Simulation summary

LDA run on Y-doped rutile TiO₂ with 2 Y replacing Ti and 1 O vacancy per 8 formula units, single-domain (001) film at 0 K, biaxial strain of -2%, lowest-energy atomic arrangement found, space group C2, ideal rutile basis with a ≤ b, constant-strain values (remark: the same calculation in r2SCAN+rVV10 missed its lab check; a very soft mode makes the permittivity uncertain normal to the film; the cell is polar, so this may be a frozen ferroelectric's response; its symmetry isn't settled; undoped rutile TiO2 comes out much too soft) finished: lower bound on the mean static permittivity = 38, lower bound on the static permittivity normal to the film = 50.0, lower bound on the static permittivity along a = 32, lower bound on the static permittivity along b = 32, lower bound on the static permittivity along c = 50.0